First-principles data

## rhombohedral ScInGa2O6 (R3)
SevenNet-l3i5 (machine-learned potential) results
cell volume per atom: 11.3 Å^3/atom

## cubic NbWCo4 (F-43m)
WC results
net magnetization: 0.00 Bohr magnetons per atom

## trigonal RuMo2Si6 (P-3m1)
r2SCAN results
cell volume per atom: 15.3 Å^3/atom

## hexagonal FeNbS4 (P-6m2)
LDA results
average DOS within approximately ±0.2 eV of the Fermi level: 0.716 states/eV per atom
spin polarization near the Fermi level: -12.39 %
max. atomic spin moment ms: 1.239 μB

## GaAsP2, freestanding sheet, uniaxial strain εxx = +1.5%, x ∥ shortest lattice vector
PET-OMAD-S+D3(BJ) (machine-learned potential) results
E_strain: 1.258 meV atom⁻¹
uniaxial stress (tension positive): 0.922 N/m

## orthorhombic W3MoC4 (Imm2), [100] axis strained uniaxially by -1.5%
MACE-MPA-0 (machine-learned potential) results
cell volume per atom: 10.2 Å^3/atom

## tetragonal LiBaGaP2 (I-4m2), [001] axis strained uniaxially by -2%
MACE-MPA-0 (machine-learned potential) results
cell volume per atom: 21.7 Å^3/atom

## monoclinic Cr3Ru3P2 (Pm)
PBEsol results
ΔHf: -0.11 eV atom⁻¹

## TaNbC2 (C2/m), +1.6% uniaxial strain along [001]
r2SCAN results
average DOS within approximately ±0.2 eV of the Fermi level: 0.334 states/eV per atom
E_strain: 4.065 meV atom⁻¹
applied uniaxial stress (σ > 0 for tension): 7.339 GPa

## tetragonal W2F5 (P4/mmm)
PBEsol results
average DOS within approximately ±0.4 eV of the Fermi level: 0.778 states/eV per atom
isotropic shear modulus μ (Hill approximation): 32.23 GPa
E_VRH: 88.18 GPa
maximum phonon frequency at Γ (simulation cell): 731.4 cm^-1
Poisson's ratio (Voigt–Reuss–Hill average): 0.368

## monoclinic W2SeTe3 (P21/m)
optB88-vdW results
ΔHf: -0.14 eV atom⁻¹

## monoclinic MoV3O8 (C2/m), +1.5% (001) biaxial strain
HSE06 results
net magnetization: 0.42 Bohr magnetons per atom